First-principles data

crystal & space group & case & method & result \\
\hline
GdP5 & #11 & 155Gd Mössbauer effect & r2SCAN & Gd Mössbauer isomer shift with respect to a source in SmPd3 0.54 mm/s; e²qQ for Gd 4.78 mm/s; Vzz(Gd) 10.9 ×10²¹ V/m²; Gd-site field-gradient asymmetry parameter 0.34 \\
GdMn2O5Ra & #123 & 155Gd Mössbauer effect & r2SCAN & Gd Mössbauer isomer shift with respect to a source in SmPd3 0.57 mm/s; e²qQ for Gd -0.11 mm/s; Vzz(Gd) -0.25 ×10²¹ V/m²; Gd-site field-gradient asymmetry parameter 0.00 \\
TlGdTe2 & R-3m & 155Gd Mössbauer spectrum & r²SCAN+rVV10 & Gd Mössbauer isomer shift with respect to a source in SmPd3 0.54 mm/s; e²qQ for Gd -0.11 mm/s; Vzz(Gd) -0.24 ×10²¹ V/m²; Gd-site field-gradient asymmetry parameter 0.45 \\
GdPt2Si & #62 & 155Gd Mössbauer effect & r2SCAN & Gd Mössbauer isomer shift with respect to a source in SmPd3 0.37 mm/s; e²qQ for Gd -3.87 mm/s; Vzz(Gd) -8.78 ×10²¹ V/m²; Gd-site field-gradient asymmetry parameter 0.28 \\
GdNi2 & Fd-3m & 155Gd Mössbauer spectrum & r2SCAN & Gd Mössbauer isomer shift with respect to a source in SmPd3 -0.02 mm/s; e²qQ for Gd 0.00 mm/s \\
GdCu2Ge2 & I4/mmm & 155Gd Mössbauer spectrum & r2SCAN & Gd Mössbauer isomer shift with respect to a source in SmPd3 0.65 mm/s; e²qQ for Gd 1.23 mm/s; Vzz(Gd) 2.80 ×10²¹ V/m²; Gd-site field-gradient asymmetry parameter 0.00 \\
GdIn & #47 & 155Gd Mössbauer effect & r2SCAN & Gd Mössbauer isomer shift with respect to a source in SmPd3 0.39 mm/s; e²qQ for Gd 0.44 mm/s; Vzz(Gd) 1.00 ×10²¹ V/m²; Gd-site field-gradient asymmetry parameter 0.96 \\
CsGd2CuS4 & Cmcm & 155Gd Mössbauer spectrum & r²SCAN+rVV10 & Gd Mössbauer isomer shift with respect to a source in SmPd3 0.55 mm/s; e²qQ for Gd 1.13 mm/s; Vzz(Gd) 2.58 ×10²¹ V/m²; Gd-site field-gradient asymmetry parameter 0.02 \\
GdNi & Cmcm & 155Gd Mössbauer spectrum & r2SCAN & Gd Mössbauer isomer shift with respect to a source in SmPd3 0.06 mm/s; e²qQ for Gd 1.36 mm/s; Vzz(Gd) 3.08 ×10²¹ V/m²; Gd-site field-gradient asymmetry parameter 0.76 \\
CsGd2LiO4 & #63 & 155Gd Mössbauer effect & r2SCAN & Gd Mössbauer isomer shift with respect to a source in SmPd3 0.48 mm/s; e²qQ for Gd 3.62 mm/s; Vzz(Gd) 8.22 ×10²¹ V/m²; Gd-site field-gradient asymmetry parameter 0.50 \\
Gd(NO3)3·6H2O & #2 & 155Gd Mössbauer effect & r²SCAN+rVV10 & Gd Mössbauer isomer shift with respect to a source in SmPd3 0.59 mm/s; e²qQ for Gd -3.73 mm/s; Vzz(Gd) -8.48 ×10²¹ V/m²; Gd-site field-gradient asymmetry parameter 0.81 \\
CsGdPo2 & #166 & 155Gd Mössbauer effect & r²SCAN+rVV10 & Gd Mössbauer isomer shift with respect to a source in SmPd3 0.54 mm/s; e²qQ for Gd 0.26 mm/s; Vzz(Gd) 0.60 ×10²¹ V/m²; Gd-site field-gradient asymmetry parameter 0.13 \\